{"compound": "clean ruthenium (0001) surface", "system": "(dimethylamino)dimethyl(octyl)silane adsorbed, 1.57 nm² supercell, gas pressure 10 Pa", "method": "transition-state theory on optB88-vdW//r2SCAN+rVV10", "remark": "not checked against measurements; crowded by its periodic images", "log10 of the equilibrium fractional coverage by the intact molecule, ignoring reactions (250 °C)": 0.0}
{"compound": "methylated amorphous SiO2 with 2.8 Si-CH3/nm² and 1.4 OH/nm² (model of SiOCH)", "system": "methanesulfonic acid adsorbed, 1.45 nm² supercell, gas pressure 10 Pa", "method": "transition-state theory on rev-vdW-DF2//r2SCAN+rVV10", "remark": "not checked against measurements; one patch of a glass that a learned potential made; the slab may have a lower form", "log10 of the equilibrium fractional coverage by the intact molecule, ignoring reactions (250 °C)": -5.5}
{"compound": "a-Al2O3 with a surface OH coverage of 7.2 per nm²", "system": "isopropoxodimethylaluminium adsorbed on a full inhibitor layer of (dimethylamino)trimethylsilane (bound by SiMe3(NMe2) + H* → SiC3H9* + C2H7N; 2.7 per nm²), less one molecule per cell,, 1.11 nm² supercell, gas pressure 10 Pa", "method": "transition-state theory on optB88-vdW//r2SCAN+rVV10", "remark": "not checked against measurements; one patch of a glass that a learned potential made; the slab has a lower form; with estimated vibrations", "log10 of the equilibrium fractional coverage by the intact molecule, ignoring reactions (250 °C)": 0.0}
{"compound": "amorphous Si3N4 surface with 4.3 NH2 nm⁻² and 4.3 NH nm⁻²", "system": "(cyclopentadienyl)tris(dimethylamido)hafnium adsorbed on a full inhibitor layer of 2,2,6,6-tetramethyl-3,5-heptanedione (enol) (bound by Hthd + NH2* → C11H19O2* + NH3; 1.7 per nm²), 1.16 nm² supercell, gas pressure 10 Pa", "method": "transition-state theory on ωB97M-V//r2SCAN+rVV10", "remark": "not checked against measurements; one patch of a glass that a learned potential made; the slab has a lower form; with estimated vibrations", "log10 of the equilibrium fractional coverage by the intact molecule, ignoring reactions (250 °C)": -7.8}